First-principles data

Crystal	Space group	Theory	ρ [g/cc]	E$_{compound}$ − E$_{competing}$ phases [meV/atom]	Atomization energy per atom [eV per atom]
MgMnO$_3$	R$\bar{3}$, #148	DFT-r2SCAN	4.39	-6	5.15